Simulation summary

formula & space group & system & theory & remark & result \\
\hline
La3Pt4 & R-3 & r2SCAN-relaxed structure & r²SCAN & - & product ρλ of resistivity and mean free path (constant mean free path, along a) 37.7 ×10⁻¹⁶ Ω m²; product ρλ of resistivity and mean free path (constant mean free path, along c) 20.9 ×10⁻¹⁶ Ω m²; product ρλ of resistivity and mean free path (constant mean free path, from the conductivity's mean over directions) 29.7 ×10⁻¹⁶ Ω m² \\
SrMg & Pm-3m & r2SCAN-relaxed structure & GGA-PBEsol & - & product ρλ of resistivity and mean free path (constant mean free path) 15.7 ×10⁻¹⁶ Ω m² \\
LaRu2P2 & I4/mmm & r2SCAN-relaxed structure & GGA-PBEsol & - & product ρλ of resistivity and mean free path (constant mean free path, along a) 18.2 ×10⁻¹⁶ Ω m²; product ρλ of resistivity and mean free path (constant mean free path, along c) 8.75 ×10⁻¹⁶ Ω m²; product ρλ of resistivity and mean free path (constant mean free path, from the conductivity's mean over directions) 13.4 ×10⁻¹⁶ Ω m² \\
Li2PtGa & F-43m & - & LAK & not checked against measurements & product ρλ of resistivity and mean free path (constant mean free path) 8.59 ×10⁻¹⁶ Ω m² \\
La2Ni5C3 & P4/mbm & r2SCAN-relaxed structure & r²SCAN & - & product ρλ of resistivity and mean free path (constant mean free path, along a) 79.5 ×10⁻¹⁶ Ω m²; product ρλ of resistivity and mean free path (constant mean free path, along c) 74.1 ×10⁻¹⁶ Ω m²; product ρλ of resistivity and mean free path (constant mean free path, from the conductivity's mean over directions) 77.6 ×10⁻¹⁶ Ω m² \\
RhSn4 & I41/acd & r2SCAN-relaxed structure & HSE & - & product ρλ of resistivity and mean free path (constant mean free path, along a) 20.8 ×10⁻¹⁶ Ω m²; product ρλ of resistivity and mean free path (constant mean free path, along c) 28.0 ×10⁻¹⁶ Ω m²; product ρλ of resistivity and mean free path (constant mean free path, from the conductivity's mean over directions) 22.7 ×10⁻¹⁶ Ω m² \\
Cu5Sn2S7 & C2 & r2SCAN-relaxed structure, b < c < a & r²SCAN + SOC & - & product ρλ of resistivity and mean free path (constant mean free path, from the conductivity's mean over directions) 36.9 ×10⁻¹⁶ Ω m² \\
RhSi & P21/c & r2SCAN-relaxed structure, a < b < c & HSE & its Fermi surface is small, so slight doping could change this greatly & product ρλ of resistivity and mean free path (constant mean free path, from the conductivity's mean over directions) 162 ×10⁻¹⁶ Ω m² \\
LuB12 & Fm-3m & r2SCAN-relaxed structure & HSE & - & product ρλ of resistivity and mean free path (constant mean free path) 18.4 ×10⁻¹⁶ Ω m² \\
D019 MgCd3 & - & r2SCAN-relaxed structure & r²SCAN + SOC & - & product ρλ of resistivity and mean free path (constant mean free path, along a) 13.2 ×10⁻¹⁶ Ω m²; product ρλ of resistivity and mean free path (constant mean free path, along c) 12.6 ×10⁻¹⁶ Ω m²; product ρλ of resistivity and mean free path (constant mean free path, from the conductivity's mean over directions) 13.0 ×10⁻¹⁶ Ω m² \\
Sc3RhC4 & Immm & r2SCAN-relaxed structure, a < b < c & r²SCAN & the lattice has imaginary phonons at 295 K in one or more functionals & product ρλ of resistivity and mean free path (constant mean free path, along a) 14.0 ×10⁻¹⁶ Ω m²; product ρλ of resistivity and mean free path (constant mean free path, along b) 11.6 ×10⁻¹⁶ Ω m²; product ρλ of resistivity and mean free path (constant mean free path, along c) 93.2 ×10⁻¹⁶ Ω m²; product ρλ of resistivity and mean free path (constant mean free path, from the conductivity's mean over directions) 17.9 ×10⁻¹⁶ Ω m² \\
CuBe & Pm-3m & r2SCAN-relaxed structure & HSE & - & product ρλ of resistivity and mean free path (constant mean free path) 6.34 ×10⁻¹⁶ Ω m² \\
fluorite-type PtIn2 & - & - & r²SCAN & not checked against measurements & product ρλ of resistivity and mean free path (constant mean free path) 9.51 ×10⁻¹⁶ Ω m² \\
Li3Zn2Sn4 & P63/mmc & r2SCAN-relaxed structure & LAK & - & product ρλ of resistivity and mean free path (constant mean free path, along a) 27.0 ×10⁻¹⁶ Ω m²; product ρλ of resistivity and mean free path (constant mean free path, along c) 50.1 ×10⁻¹⁶ Ω m²; product ρλ of resistivity and mean free path (constant mean free path, from the conductivity's mean over directions) 31.9 ×10⁻¹⁶ Ω m² \\
cubic Al3Zr & - & - & r²SCAN & not checked against measurements & product ρλ of resistivity and mean free path (constant mean free path) 9.72 ×10⁻¹⁶ Ω m² \\
Hf3AlN & Cmcm & r2SCAN-relaxed structure, a < c < b & GGA-PBEsol & - & product ρλ of resistivity and mean free path (constant mean free path, along a) 8.42 ×10⁻¹⁶ Ω m²; product ρλ of resistivity and mean free path (constant mean free path, along b) 50.7 ×10⁻¹⁶ Ω m²; product ρλ of resistivity and mean free path (constant mean free path, along c) 17.0 ×10⁻¹⁶ Ω m²; product ρλ of resistivity and mean free path (constant mean free path, from the conductivity's mean over directions) 15.2 ×10⁻¹⁶ Ω m² \\